When Yb2Pt2Pb [P4/mbm] is calculated with r2SCAN, the states at the Fermi level is 1.08 per eV per atom.

We ran r2SCAN on orthorhombic manganese cobalt boride (MnCoB$_2$) [Pmn2$_1$] and found that its states at the Fermi level is 0.27 per eV per atom.

We ran r2SCAN on TaP2 [C2/m] and found that its states at the Fermi level is 0.048 per eV per atom.

When La6Ir3Cu [P21/m] is calculated with r2SCAN, the states at the Fermi level is 0.62 per eV per atom.

When orthorhombic scandium copper tin silicide (Sc$_3$Cu$_4$Sn$_2$Si$_2$) [Immm] is calculated with r2SCAN, the states at the Fermi level is 0.19 per eV per atom.

When tetragonal intermetallic Co$_2$WGa [P4/mmm] is calculated with r2SCAN, the states at the Fermi level is 0.32 per eV per atom.

We ran r2SCAN on tetragonal scandium zirconium nitride (ScZr$_4$N$_5$) [I4/m] and found that its states at the Fermi level is 0.29 per eV per atom.

When monoclinic Co$_2$Sb$_3$Te [Pm] is calculated with r2SCAN, the states at the Fermi level is 0.24 per eV per atom.

When tetragonal intermetallic BaAg$_2$Sn$_2$ [P4/nmm] is calculated with r2SCAN, the states at the Fermi level is 0.46 per eV per atom.

When orthorhombic rhodium hafnium silicide (Rh$_2$HfSi) [Cmcm] is calculated with r2SCAN, the states at the Fermi level is 0.53 per eV per atom.

We ran r2SCAN on Ba2UBe2P4 [C2/m] and found that its states at the Fermi level is 0.16 per eV per atom.

We ran r2SCAN on Sc2Mn3Si [P63/mmc] and found that its states at the Fermi level is 0.73 per eV per atom.

When monoclinic intermetallic Sr$_3$In$_4$Sn$_2$ [C2/m] is calculated with r2SCAN, the states at the Fermi level is 0.21 per eV per atom.

When tetragonal intermetallic SrLa$_{14}$Y [P4/mmm] is calculated with r2SCAN, the states at the Fermi level is 1.16 per eV per atom.

When tetragonal zirconium phosphide (Zr$_3$P) [P4$_2$/n] is calculated with r2SCAN, the states at the Fermi level is 0.72 per eV per atom.

When tetragonal intermetallic La$_2$MgPd$_4$Zn$_3$ [P$\bar{4}$m2] is calculated with r2SCAN, the states at the Fermi level is 0.45 per eV per atom.